Calculated properties

ZnAlPSe (R3m) / DFT (r2SCAN) / ΔHf -0.79 eV per atom
LaCu2Sn2 (P4/nmm) / DFT (r2SCAN) / ΔHf -0.50 eV per atom